Calculated properties

## rhombohedral TiMgN$_{2}$ [R$\bar{3}$m], pair: Mg Ti
a learned potential, in random cells that it relaxed and DFT didn't results
chemical ordering energy from an ML potential on its own optimized structures, without DFT reoptimization: 44 meV per atom